- CdRuNi2C (space group P4/mmm), under uniaxial strain of +3% in the [100] direction: MACE-MPA-0 (machine-learned potential) strain energy 5.272 meV/atom, applied uniaxial stress (σ > 0 for tension) 4.504 GPa
- CePt4In (space group F-43m), (001) plane strained biaxially by -1%: PET-OMat-S (machine-learned potential) strain energy 2.371 meV/atom, mean in-plane stress σ_∥ (positive = tensile) -2.054 GPa
- AlAsSiS (space group P3m1), (0001) plane strained biaxially by +1%: PET-OMAD-S+D3(BJ) (machine-learned potential) strain energy 1.718 meV/atom, mean in-plane stress σ_∥ (positive = tensile) 1.385 GPa
- Fe2Ni (space group Immm), +2% biaxial strain in the (010) plane, other dimensions held: MEAM (force field) (remark: doubtful: it relaxed to a cell whose proportions differ from the given one's by over 8%) strain energy 10.29 meV/atom, mean in-plane stress σ_∥ (positive = tensile) 6.693 GPa
- Co6GaAl5 (space group Cmmm), (001) plane strained biaxially by +0.5%: SevenNet-0 (machine-learned potential) strain energy 0.342 meV/atom, mean in-plane stress σ_∥ (positive = tensile) 0.949 GPa
- H6SeSBr2 (space group R3m), (0001) plane strained biaxially by +0.5%: rev-vdW-DF2 strain energy 0.063 meV/atom, mean in-plane stress σ_∥ (positive = tensile) 0.154 GPa
- PdAu2 (space group C2/m), under uniaxial strain of -1.2% in the [010] direction: EAM (force field) strain energy 0.402 meV/atom, applied uniaxial stress (σ > 0 for tension) -0.664 GPa
- PNO2F6 (space group C2/m), (001) plane strained biaxially by -2%: MACE-MPA-0+D3(BJ) (machine-learned potential) strain energy 0.533 meV/atom, mean in-plane stress σ_∥ (positive = tensile) -0.345 GPa